Calculated properties

Au₃TaTe₄ (gold tantalum telluride) [P4̄3m, no. 215] by r²SCAN+rVV10 => E_f -0.2 eV per atom